{"formula": "amorphous Ga-Zn mixed oxide with a molar Ga-to-Zn ratio of 5:1", "case": "Ga atom (bonded to 6 O; 3.33 Å from the defect) at an O vacancy holding two H (charge 0; as two H on metals; the missing O was bonded to 3 Ga; nearest metals Ga at 1.7 Å, Ga at 1.9 Å, Ga at 2.0 Å, Ga at 3.2 Å and Zn at 3.2 Å)", "xc": "r2SCAN", "remark": "not checked against measurements; a learned potential made the glass; includes a lasting rearrangement of the glass; with the core hole its sign may differ", "initial-state ΔBE(Ga 1s) vs. the Ga mean in the defect-free film [eV]": -0.33, "initial-state Ga 1s core-level binding energy shift relative to the same atom in the defect-free structure [eV]": 0.01}
{"formula": "In-Ga-Zn oxide (amorphous, 1:4:1 metal atomic ratio)", "case": "Ga atom (bonded to 5 O; 3.85 Å from the defect) at an O vacancy holding two H (charge 0; as two H on metals; the missing O was bonded to 3 Ga and 1 Zn; nearest metals Ga at 1.7 Å, Ga at 2.0 Å, Ga at 2.4 Å, Zn at 2.7 Å and Ga at 3.5 Å)", "xc": "r2SCAN", "remark": "not checked against measurements; a learned potential made the glass; with the core hole its sign may differ", "initial-state ΔBE(Ga 1s) vs. the Ga mean in the defect-free film [eV]": -0.09, "initial-state Ga 1s core-level binding energy shift relative to the same atom in the defect-free structure [eV]": -0.11}
{"formula": "amorphous In-Ga mixed oxide with a molar In-to-Ga ratio of 1:1", "case": "Ga atom (bonded to 4 O; 3.28 Å from the defect) at interstitial H (charge -1; as H on metal; nearest metals Ga at 1.7 Å, In at 1.8 Å, Ga at 2.7 Å, In at 3.1 Å and Ga at 3.3 Å)", "xc": "r2SCAN", "remark": "not checked against measurements; a learned potential made the glass; usually not the lowest form at this charge; includes a lasting rearrangement of the glass; without the cell's charged background, about 0.2 eV higher per unit of positive charge; with the core hole its sign may differ", "initial-state ΔBE(Ga 1s) vs. the Ga mean in the defect-free film [eV]": -0.28, "initial-state Ga 1s core-level binding energy shift relative to the same atom in the defect-free structure [eV]": 0.06}
{"formula": "amorphous In-Ga mixed oxide with a molar In-to-Ga ratio of 1:5", "case": "Ga atom (bonded to 4 O; 2.60 Å from the defect) at interstitial H (charge +1; as a hydroxyl; nearest metals Ga at 2.5 Å, Ga at 2.6 Å, In at 2.8 Å, Ga at 2.8 Å and In at 2.9 Å)", "xc": "r2SCAN", "remark": "not checked against measurements; a learned potential made the glass; without the cell's charged background, about 0.2 eV higher per unit of positive charge; with the core hole its sign may differ", "initial-state ΔBE(Ga 1s) vs. the Ga mean in the defect-free film [eV]": 0.11, "initial-state Ga 1s core-level binding energy shift relative to the same atom in the defect-free structure [eV]": 0.11}
{"formula": "amorphous In-Ga-Zn oxide (In:Ga:Zn = 1:2:1)", "case": "Ga atom (bonded to 4 O; 3.98 Å from the defect) at an O vacancy holding one H (charge -1; as H on metal; the missing O was bonded to 1 In and 2 Ga; nearest metals Ga at 1.9 Å, In at 2.0 Å, Ga at 2.5 Å, Zn at 2.7 Å and In at 3.1 Å)", "xc": "r2SCAN", "remark": "not checked against measurements; a learned potential made the glass; metals trap two of the electrons, and in HSE06 such forms are almost never as stable as charge +1; includes a lasting rearrangement of the glass; without the cell's charged background, about 0.2 eV higher per unit of positive charge; with the core hole its sign may differ", "initial-state ΔBE(Ga 1s) vs. the Ga mean in the defect-free film [eV]": 0.57, "initial-state Ga 1s core-level binding energy shift relative to the same atom in the defect-free structure [eV]": 0.03}
{"formula": "amorphous Ga-Zn oxide (Ga:Zn = 2:1)", "case": "Ga atom (bonded to 4 O; 3.06 Å from the defect) at interstitial H (charge -1; as H on metal; nearest metals Ga at 1.7 Å, Ga at 1.8 Å, Zn at 2.7 Å, Zn at 3.0 Å and Ga at 3.1 Å)", "xc": "r2SCAN", "remark": "not checked against measurements; a learned potential made the glass; usually not the lowest form at this charge; without the cell's charged background, about 0.2 eV higher per unit of positive charge; with the core hole its sign may differ", "initial-state ΔBE(Ga 1s) vs. the Ga mean in the defect-free film [eV]": -0.34, "initial-state Ga 1s core-level binding energy shift relative to the same atom in the defect-free structure [eV]": -0.03}
{"formula": "In-Ga-Zn oxide (amorphous, 2:3:1 metal atomic ratio)", "case": "Ga atom (bonded to 4 O; 2.91 Å from the defect) at an O vacancy holding one H (charge -1; as H on metal; the missing O was bonded to 1 In and 2 Ga; nearest metals Ga at 1.7 Å, In at 1.8 Å, Ga at 2.1 Å, Ga at 3.0 Å and Ga at 3.5 Å)", "xc": "r2SCAN", "remark": "not checked against measurements; a learned potential made the glass; the structure isn't a minimum in HSE06; metals trap two of the electrons, and in HSE06 such forms are almost never as stable as charge +1; includes a lasting rearrangement of the glass; without the cell's charged background, about 0.2 eV higher per unit of positive charge; with the core hole its sign may differ", "initial-state ΔBE(Ga 1s) vs. the Ga mean in the defect-free film [eV]": -0.16, "initial-state Ga 1s core-level binding energy shift relative to the same atom in the defect-free structure [eV]": 0.22}
{"formula": "am-Ga₂O₃", "case": "Ga atom (neighbours O at 1.77, 1.84, 1.89 and 1.93 Å; nearest metal Ga at 3.11 Å; 2.41 Å from the defect) at interstitial H (charge +1; as a hydroxyl; nearest metals Ga at 2.4 Å, Ga at 2.5 Å, Ga at 2.7 Å, Ga at 3.0 Å and Ga at 3.5 Å)", "xc": "r2SCAN", "remark": "not checked against measurements; a learned potential made the glass; includes a lasting rearrangement of the glass; without the cell's charged background, about 0.2 eV higher per unit of positive charge; with the core hole its sign may differ", "initial-state ΔBE(Ga 1s) vs. the Ga mean in the defect-free film [eV]": -0.36, "initial-state Ga 1s core-level binding energy shift relative to the same atom in the defect-free structure [eV]": 0.20}
{"formula": "amorphous In-Ga mixed oxide with a molar In-to-Ga ratio of 1:2", "case": "Ga atom (with a share of the trapped electrons; neighbours O at 1.85, 1.88 and 1.88 Å; nearest metal In at 2.54 Å; 2.83 Å from the defect) at an O vacancy holding one H (charge -1; as H on metal; the missing O was bonded to 3 In and 1 Ga; nearest metals Ga at 1.8 Å, In at 2.2 Å, In at 2.4 Å, In at 2.7 Å and Ga at 2.8 Å)", "xc": "r2SCAN", "remark": "not checked against measurements; a learned potential made the glass; metals trap two of the electrons, and in HSE06 such forms are almost never as stable as charge +1; includes a lasting rearrangement of the glass; without the cell's charged background, about 0.2 eV higher per unit of positive charge; with the core hole its sign may differ", "initial-state ΔBE(Ga 1s) vs. the Ga mean in the defect-free film [eV]": -0.24, "initial-state Ga 1s core-level binding energy shift relative to the same atom in the defect-free structure [eV]": -0.14}
{"formula": "amorphous Ga-Zn mixed oxide with a molar Ga-to-Zn ratio of 1:1", "case": "Ga atom (bonded to 4 O; 3.76 Å from the defect) at interstitial H (charge -1; as a hydroxyl; nearest metals Zn at 2.4 Å, Zn at 2.4 Å, Zn at 2.6 Å, Zn at 2.7 Å and Zn at 3.2 Å)", "xc": "r2SCAN", "remark": "not checked against measurements; a learned potential made the glass; metals trap two of the electrons; includes a lasting rearrangement of the glass; without the cell's charged background, about 0.2 eV higher per unit of positive charge; with the core hole its sign may differ", "initial-state ΔBE(Ga 1s) vs. the Ga mean in the defect-free film [eV]": 0.03, "initial-state Ga 1s core-level binding energy shift relative to the same atom in the defect-free structure [eV]": 0.28}
{"formula": "In-Ga-Zn oxide (amorphous, 2:1:3 metal atomic ratio)", "case": "Ga atom (bonded to 4 O; 2.44 Å from the defect) at interstitial H (charge +1; as a hydroxyl; nearest metals Zn at 2.4 Å, Ga at 2.4 Å, In at 2.4 Å, Zn at 2.6 Å and In at 2.7 Å)", "xc": "r2SCAN", "remark": "not checked against measurements; a learned potential made the glass; includes a lasting rearrangement of the glass; without the cell's charged background, about 0.2 eV higher per unit of positive charge; with the core hole its sign may differ", "initial-state ΔBE(Ga 1s) vs. the Ga mean in the defect-free film [eV]": -0.26, "initial-state Ga 1s core-level binding energy shift relative to the same atom in the defect-free structure [eV]": -0.06}
{"formula": "amorphous Ga-Zn oxide (Ga:Zn = 1:2)", "case": "Ga atom (bonded to 4 O; 3.85 Å from the defect) at an O vacancy holding one H (charge -1; as H on metal; the missing O was bonded to 1 Ga and 2 Zn; nearest metals Zn at 1.4 Å, Ga at 1.6 Å, Zn at 2.3 Å, Zn at 3.2 Å and Zn at 3.3 Å)", "xc": "r2SCAN", "remark": "not checked against measurements; a learned potential made the glass; metals trap two of the electrons, and in HSE06 such forms are almost never as stable as charge +1; without the cell's charged background, about 0.2 eV higher per unit of positive charge; with the core hole its sign may differ", "initial-state ΔBE(Ga 1s) vs. the Ga mean in the defect-free film [eV]": -0.51, "initial-state Ga 1s core-level binding energy shift relative to the same atom in the defect-free structure [eV]": 0.04}
{"formula": "amorphous In-Ga-Zn oxide (In:Ga:Zn = 1:3:6)", "case": "Ga atom (bonded to 3 O and 1 H; to 4 O without the defect; 1.70 Å from the defect) at an O vacancy holding two H (charge +2; as one H on metal and a hydroxyl; the missing O was bonded to 2 Ga and 1 Zn; nearest metals Ga at 1.8 Å, Ga at 1.9 Å, Zn at 2.6 Å, Zn at 3.2 Å and Ga at 3.4 Å)", "xc": "r2SCAN", "remark": "not checked against measurements; a learned potential made the glass; without the cell's charged background, about 0.2 eV higher per unit of positive charge; with the core hole its sign may differ", "initial-state ΔBE(Ga 1s) vs. the Ga mean in the defect-free film [eV]": 0.79, "initial-state Ga 1s core-level binding energy shift relative to the same atom in the defect-free structure [eV]": 0.72}
{"formula": "amorphous In-Ga mixed oxide with a molar In-to-Ga ratio of 3:1", "case": "Ga atom (bonded to 4 O; 3.77 Å from the defect) at an O vacancy holding one H (charge -1; as H on metal; the missing O was bonded to 2 In and 2 Ga; nearest metals Ga at 1.8 Å, In at 2.3 Å, In at 2.6 Å, Ga at 3.4 Å and Ga at 3.5 Å)", "xc": "r2SCAN", "remark": "not checked against measurements; a learned potential made the glass; the structure isn't a minimum in HSE06; it may ionize in a larger cell; metals trap two of the electrons, and in HSE06 such forms are almost never as stable as charge +1; includes a lasting rearrangement of the glass; without the cell's charged background, about 0.2 eV higher per unit of positive charge; with the core hole its sign may differ", "initial-state ΔBE(Ga 1s) vs. the Ga mean in the defect-free film [eV]": -0.21, "initial-state Ga 1s core-level binding energy shift relative to the same atom in the defect-free structure [eV]": 0.09}
{"formula": "amorphous In-Ga-Zn oxide (In:Ga:Zn = 1:3:2)", "case": "Ga atom (bonded to 4 O; 3.05 Å from the defect) at an O vacancy holding one H (charge -1; as H on metal; the missing O was bonded to 2 Ga and 1 Zn; nearest metals Ga at 1.5 Å, Ga at 1.7 Å, Zn at 2.3 Å, Ga at 3.2 Å and Ga at 3.3 Å)", "xc": "r2SCAN", "remark": "not checked against measurements; a learned potential made the glass; metals trap two of the electrons, and in HSE06 such forms are almost never as stable as charge +1; without the cell's charged background, about 0.2 eV higher per unit of positive charge; with the core hole its sign may differ", "initial-state ΔBE(Ga 1s) vs. the Ga mean in the defect-free film [eV]": -0.41, "initial-state Ga 1s core-level binding energy shift relative to the same atom in the defect-free structure [eV]": -0.07}
{"formula": "amorphous In-Ga mixed oxide with a molar In-to-Ga ratio of 2:1", "case": "Ga atom (bonded to 4 O; 3.45 Å from the defect) at interstitial H (charge -1; as H on metal; nearest metals In at 1.8 Å, In at 1.8 Å, Ga at 3.0 Å, Ga at 3.1 Å and In at 3.3 Å)", "xc": "r2SCAN", "remark": "not checked against measurements; a learned potential made the glass; usually not the lowest form at this charge; without the cell's charged background, about 0.2 eV higher per unit of positive charge; with the core hole its sign may differ", "initial-state ΔBE(Ga 1s) vs. the Ga mean in the defect-free film [eV]": -0.13, "initial-state Ga 1s core-level binding energy shift relative to the same atom in the defect-free structure [eV]": -0.13}
{"formula": "In-Ga-Zn oxide (amorphous, 4:1:1 metal atomic ratio)", "case": "Ga atom (bonded to 5 O; 2.47 Å from the defect) at an O vacancy holding two H (charge 0; as two H on metals; the missing O was bonded to 3 In and 1 Zn; nearest metals In at 2.2 Å, Zn at 2.2 Å, In at 2.3 Å, In at 2.5 Å and Ga at 3.2 Å)", "xc": "r2SCAN", "remark": "not checked against measurements; a learned potential made the glass; with the core hole its sign may differ", "initial-state ΔBE(Ga 1s) vs. the Ga mean in the defect-free film [eV]": -0.28, "initial-state Ga 1s core-level binding energy shift relative to the same atom in the defect-free structure [eV]": 0.00}